Calculated properties

Within N12, Y3MnAlS7 (space group P63) (remark: not the ground state) is found to have a max. atomic spin moment m<sub>s</sub> of 4.114 μB.

Within r²SCAN, Se_Te^{0} in Hg3SSeTe (space group #44) (calculated in a cell of 30 atoms) is found to have a mean outward displacement of first-shell atoms from the defect site of -0.120 angstrom and a maximum host-atom displacement of 0.133 angstrom.

Ag<sub>2</sub>As<sub>2</sub>Si(110) (space group No. 122) (slab thickness = 7.2 Å) was studied in LDA, where its computed minimum direct energy gap equals 0.903 eV.

Within PBEsol, AuV<sub>2</sub>(001) (space group No. 12) (slab thickness = 17.7 Å) is found to have a D(E) averaged from about 0.2 eV below to about 0.2 eV above E<sub>F</sub> of 1.079 states/eV per atom.

The (10-10) surface of RuCoNi2 (space group R-3m) (6.6 Å film) was studied in PBEsol, where its nearest-neighbor distance averaged over all atoms equals 2.413 angstrom, its z<sub>max</sub> − z<sub>min</sub> of the slab's atomic positions equals 5.682 angstrom and its shortest interatomic distance d<sub>min</sub> equals 2.347 angstrom.

Within WC, a neutral S vacancy (next to 2 Bi and 1 La) in Rb2LaBiS4 (space group P2/m) (32-atom cell, from the pure elements) (remark: doubtful: it includes the strain energy of another functional's geometry) is found to have an energy of formation of 2.89 eV.

Within r2SCAN+rVV10, CrMnSe<sub>4</sub> (space group No. 10) is found to have an a-axis length of 5.642 angstrom, a cell parameter along the b axis of 3.553 angstrom, a length of lattice vector c of 6.141 angstrom, a D<sub>calc</sub> of 5.704 g/cm³, a nearest-neighbor distance averaged over all atoms of 2.479 angstrom and a conventional unit cell angle β of 90.20 degrees.

Within r²SCAN, Au<sub>3</sub>Pt<sub>4</sub>Zn (space group No. 42) is found to have a compression modulus of 199 GPa.

Within r²SCAN, the (11-20) face of thallium arsenic selenide (Tl<sub>3</sub>AsSe<sub>3</sub>) (space group No. 160) (slab thickness = 4.9 Å) is found to have an ionization potential (IP) of 4.63 eV.

Within PBEsol, calcium at the barium position in BaLaO<sub>5</sub>Ti<sub>2</sub> (space group No. 123) (1 out of 4) is found to have a D(E) averaged from about 0.4 eV below to about 0.4 eV above E<sub>F</sub> of 0.353 states/eV per atom.

Co2Pd3Ni2 (space group R3m) was studied in PBEsol, where its D(E) averaged from about 0.2 eV below to about 0.2 eV above E<sub>F</sub> equals 1.215 states/eV per atom, its electron spin polarization in an energy window around E<sub>F</sub> equals -70.36 % and its max. atomic spin moment m<sub>s</sub> equals 1.962 μB.

Cu<sub>2</sub>NiSn<sub>4</sub>(010) (space group No. 12) (slab thickness = 10.3 Å) was studied in HSEsol (remark: doubtful: it includes the strain energy of another functional's geometry), where its specific surface energy equals 0.99 J/m2.

Cd<sub>2</sub>S<sub>4</sub>Sn (space group No. 121) was studied in HSE06, where its cell volume per atom equals 27.2 Å³ per atom.

Cu<sub>2</sub>Ni<sub>2</sub>Ru(0001) (space group No. 166) (slab thickness = 10.2 Å) was studied in r2SCAN+rVV10, where its computed E<sub>g</sub> equals 0.00 eV.

Within HSE06, a neutral Al-on-Hf antisite in HfAuAl (space group P31m) (27-atom cell, from the pure elements) (remark: doubtful: it includes the strain energy of another functional's geometry) is found to have an energy of formation of 0.98 eV.

Within r2SCAN+SOC, strontium at the yttrium position in Au<sub>2</sub>RhY (space group No. 123) (1 out of 8) (remark: doubtful) is found to have a substitutional energy of 1.62 eV.

BaBiS2F (space group P4/nmm) was studied in HISS, where its computed minimum direct energy gap equals 1.536 eV.

Within r²SCAN, silicon at the bismuth position in BiFSrZn (space group No. 129) (1 out of 8) is found to have an a-axis length of 4.312 angstrom, a length of lattice vector c of 9.618 angstrom, a ⟨d⟩ from the doped site to its 4 NNs of 2.486 angstrom and a volume change per atom of -1.851 %.

Zirconium at the tantalum position in BiK<sub>3</sub>O<sub>9</sub>Ta<sub>2</sub> (space group No. 164) (1 out of 4) was studied in DD-RSH-CAM (remark: doubtful), where its cell spin magnetic moment equals 1 μB.

Within r²SCAN, hafnium at the zirconium position in SZr<sub>2</sub> (space group No. 194) (1 out of 16) is found to have an a-axis length of 3.442 angstrom, a length of lattice vector c of 11.91 angstrom, a ⟨d⟩ from the doped site to its 3 NNs of 2.640 angstrom and a volume change per atom of -0.328 %.

Ag<sub>2</sub>GeTe<sub>3</sub>(010) (space group No. 36) (slab thickness = 3.8 Å) was studied in PBEsol, where its specific surface energy equals 0.24 J/m2.

Within HISS, the (11-20) surface of Hf4AlC2Se (space group P-6m2) (5.0 Å film) is found to have a computed E<sub>g</sub> of 0.00 eV.

Within LDA, a neutral vacancy on the cobalt sublattice (site 2 of 4) in Co<sub>8</sub>Sc<sub>3</sub>Zr (space group No. 160) (vs. pure elements, 36 atoms/cell) (remark: doubtful: it includes the strain energy of another functional's geometry) is found to have an energy of formation of 2.30 eV.

AlCuPd<sub>2</sub>(100) (space group No. 139) (slab thickness = 12.0 Å) was studied in r²SCAN (remark: doubtful), where its D(E) averaged from about 0.2 eV below to about 0.2 eV above E<sub>F</sub> equals 0.304 states/eV per atom.

Within vdW-DF-cx, Ti2Ni2GeSi (space group Pmc21) (remark: doubtful: it includes the strain energy of another functional's geometry) is found to have an enthalpy of formation of -0.78 eV per atom.

Within PBEsol, Au<sub>3</sub>Mg<sub>2</sub>SnSr<sub>3</sub>(010) (space group No. 38) (slab thickness = 13.5 Å) is found to have a vacuum work function of 2.83 eV.

Within BEEF-vdW, Au4Ag2Sn3 (space group C2/m) is found to have a D(E) averaged from about 0.4 eV below to about 0.4 eV above E<sub>F</sub> of 0.327 states/eV per atom.

A neutral Si vacancy (site 4 of 4) in TiNi3Si4 (space group Pm) (32-atom cell) was studied in r²SCAN, where its D(E) averaged from about 0.4 eV below to about 0.4 eV above E<sub>F</sub> equals 0.508 states/eV per atom.

Au<sub>2</sub>PtY(100) (space group No. 139) (slab thickness = 8.1 Å) was studied in r²SCAN, where its vacuum work function equals 4.38 eV.

Within vdW-DF-cx, the (010) surface of Cs2OsO2F4 (space group C2/m) (9.5 Å film) (remark: doubtful: it includes the strain energy of another functional's geometry) is found to have a specific surface energy of 0.43 J/m2.

CrFe<sub>2</sub>V(110) (space group No. 216) (slab thickness = 8.0 Å) was studied in r²SCAN (remark: doubtful: it includes the strain energy of another functional's geometry), where its specific surface energy equals 2.77 J/m2.

Within r2SCAN+rVV10, a neutral vacancy on the oxygen sublattice in C<sub>2</sub>CrO<sub>6</sub>Tl (space group No. 148) (vs. pure elements, 30 atoms/cell) is found to have an energy of formation of 4.57 eV.